Simulation summary

Q: What does LAK on r²SCAN geometries give for the metal atom (of those within 4 Å) whose 1s level changes most at an O vacancy (charge +2) in amorphous In-Zn oxide (In:Zn = 1:1) (remark: such values missed their lab check, which had only other elements; a learned potential made the glass; some sites aren't minima in HSE06; some sites include a lasting rearrangement of the glass)?
A: The size of the quadrupole coupling C_Q of ¹¹⁵In (mean over 15 sites where that is In) is 268 MHz, the size of the quadrupole coupling C_Q of ¹¹⁵In (lowest of 15 sites where that is In) is 170 MHz, the size of the quadrupole coupling C_Q of ¹¹⁵In (highest of 15 sites where that is In) is 393 MHz, the scatter (1σ) of the size of the quadrupole coupling C_Q of ¹¹⁵In (over 15 sites where that is In) is 71 MHz, the size of the quadrupole coupling C_Q of ¹¹⁵In (mean over the 5 sites where it's bonded to 4 O) is 292 MHz and the size of the quadrupole coupling C_Q of ¹¹⁵In (mean over the 8 sites where it's bonded to 5 O) is 251 MHz.